monoclinic NaOH·4H2O (space group Pm, No. 6) by r2SCAN+rVV10 -> formation energy from the elements -1.14 eV per atom
monoclinic Pd3BrCl5 (space group Cm, No. 8) by HSE -> computed band gap 2.16 eV